Computed values

r2SCAN meta-GGA gives TiAgAuIn (space group I-4m2, no. 119) a mean atomic volume of 18.1 Å3/atom.
r2SCAN meta-GGA gives ordered ScTa0.5Nb0.5C2 (space group P2/m, no. 10) a mean atomic volume of 11.7 Å3/atom.